DFT results

## In4ZnN4S (R3m, No. 160)
r2SCAN results
lowest zone-center optical phonon frequency (negative if imaginary): 43.39 cm^-1

## V2CO (R3m, No. 160)
PET-OMAD-S (machine-learned potential) results
lowest zone-center optical phonon frequency (negative if imaginary): 230.1 cm^-1